{"compound": "gaseous CHFCl2⁺", "system": "doublet, cation of: dichlorofluoromethane", "method": "ωB97X-D3(BJ)", "θ(F–C–H) [deg]": 115}